crystal, space group, system, theory, theoretical band gap [eV]
Ga5P2AsSb2, I-4m2, on the lattice of In5P2AsSb2, PBEsol, 0.00
Rh3Co5, I-4m2, -, rMS-RPBEl, 0.00